Simulation summary

quartz-type GeO2, substitutional Mn impurity at the Ge site by DD-RSH-CAM → distance from the Mn atom to its nearest neighbour, O (charge +3) 1.82 Å, displacement of the Mn atom from the lattice site (charge +3) 0.16 Å, distance from the Mn atom to its nearest neighbour, O (charge +1) 1.65 Å, displacement of the Mn atom from the lattice site (charge +1) 0.04 Å, distance from the Mn atom to its nearest neighbour, O (charge 0) 1.73 Å, displacement of the Mn atom from the lattice site (charge 0) 0.09 Å
tetragonal HfO2, substitutional Mn impurity at the Hf site by DD-RSH-CAM (remark: this charge state isn't settled) → distance from the Mn atom to its nearest neighbour, O (charge +2) 1.70 Å, displacement of the Mn atom from the lattice site (charge +2) 0.50 Å, distance from the Mn atom to its nearest neighbour, O (charge 0) 1.86 Å, displacement of the Mn atom from the lattice site (charge 0) 0.39 Å, distance from the Mn atom to its nearest neighbour, O (charge -1) 1.90 Å, displacement of the Mn atom from the lattice site (charge -1) 0.32 Å